DFT results

When hexagonal ordered Ti0.5Zr0.5N (space group P-6m2, hexagonal) ((10-10)-plane biaxial strain: +1%) is calculated with LDA, the electronic density of states near the Fermi level (within about 0.2 eV) is 0.279 states/eV per atom, the average band velocity magnitude at EF is 5.228 10⁵ m/s, the E(ε) − E(0) is 3.815 meV atom⁻¹ and the mean in-plane stress σ∥ (positive = tensile) is 6.035 GPa.
When TaSiC2 (space group P3m1) (+4.5% biaxial strain in the (0001) plane) is calculated with PW91, the electronic density of states near the Fermi level (within about 0.2 eV) is 0.491 states/eV per atom and the average band velocity magnitude at EF is 3.389 10⁵ m/s.